* Hf2SnO6 (space group Pbcn): HSE06 total magnetic moment per atom 0.00 μB/atom